{"compound": "low-density non-crystalline InGaZnO₄ (mass density 5.53 g/cm³)", "system": "H atom (of a hydroxyl; nearest O at 0.968 and 2.38 Å; its O has Ga at 1.95 Å (which has 4 O), Zn at 2.07 Å (5 O), Zn at 2.36 Å (5 O)) at interstitial H (charge +1; as a hydroxyl; nearest metals Ga at 2.3 Å, Zn at 2.6 Å, Zn at 2.9 Å, Zn at 3.6 Å and Zn at 3.6 Å)", "method": "LAK on r²SCAN geometries", "remark": "such values missed their lab check, which had only other elements; a learned potential made the glass; includes a lasting rearrangement of the glass", "²H NMR quadrupolar coupling parameter C_Q [MHz]": 0.298, "EFG asymmetry parameter η": 0.03}